r2SCAN predicts that Y4NiPt3 [Pmm2] has an interband ε2 (0.5 eV) of 31, an interband ε2 (0.75 eV) of 33, an interband ε2 (1 eV) of 23, an interband ε2 (1.25 eV) of 24, an interband ε2 (1.5 eV) of 22 and an interband ε2 (2 eV) of 13.

r2SCAN gives La3Ni2Si2 [Immm] an interband ε2 (0.5 eV) of 59, an interband ε2 (0.75 eV) of 43, an interband ε2 (1 eV) of 34, an interband ε2 (1.25 eV) of 28, an interband ε2 (1.5 eV) of 22 and an interband ε2 (2 eV) of 17.

r2SCAN gives Y2MnAg [P4/mmm] an interband ε2 (0.5 eV) of 56, an interband ε2 (0.75 eV) of 38, an interband ε2 (1 eV) of 24, an interband ε2 (1.25 eV) of 18, an interband ε2 (1.5 eV) of 19 and an interband ε2 (2 eV) of 7.3.

r2SCAN gives Zr4Rh7Ge6 [Im-3m] an interband ε2 (0.5 eV) of 4.6, an interband ε2 (0.75 eV) of 22, an interband ε2 (1 eV) of 28, an interband ε2 (1.25 eV) of 21, an interband ε2 (1.5 eV) of 27 and an interband ε2 (2 eV) of 22.

r2SCAN gives MoPd6Cu [P4/mmm] an interband ε2 (3 eV) of 17 and an interband ε2 (5 eV) of 5.8.

r2SCAN predicts that YbNi4As2 [P4_2/mnm] has an interband ε2 (3 eV) of 8.2 and an interband ε2 (5 eV) of 6.7.

r2SCAN gives V2CrSi [Ama2] an interband ε2 (3 eV) of 24 and an interband ε2 (5 eV) of 8.2.

r2SCAN predicts that Zr2GaC [R3m] has an interband ε2 (0.5 eV) of 31, an interband ε2 (0.75 eV) of 35, an interband ε2 (1 eV) of 21, an interband ε2 (1.25 eV) of 19, an interband ε2 (1.5 eV) of 19 and an interband ε2 (2 eV) of 13.

r2SCAN predicts that NiRuZnGa [Pmmm] has an interband ε2 (0.5 eV) of 25, an interband ε2 (0.75 eV) of 26, an interband ε2 (1 eV) of 23, an interband ε2 (1.25 eV) of 20, an interband ε2 (1.5 eV) of 21 and an interband ε2 (2 eV) of 19.

r2SCAN gives MoIr3 [Pmmn] an interband ε2 (3 eV) of 37 and an interband ε2 (5 eV) of 11.

r2SCAN gives Y2Nb2Ge2C [I4/mmm] an interband ε2 (3 eV) of 14 and an interband ε2 (5 eV) of 8.5.

r2SCAN gives La2MgRu2 [C2/c] an interband ε2 (0.5 eV) of 63, an interband ε2 (0.75 eV) of 34, an interband ε2 (1 eV) of 26, an interband ε2 (1.25 eV) of 27, an interband ε2 (1.5 eV) of 30 and an interband ε2 (2 eV) of 23.